DFT-r2SCAN run on Cu3 O4 Y1 in #223 finished: computed band gap = 0.00 eV
DFT-r2SCAN run on Al1 Ge1 V6 (113) in #123 finished: surface energy = 2.30 J/m²
DFT-r2SCAN run on aluminum orthovanadate (AlVO4) in #2 finished: volume = 11.8 Å³ per atom
DFT-HSE06 run on O16 Sr2 Zr7 in #148 (remark: without LO-TO splitting) finished: top optical phonon = 786 cm⁻¹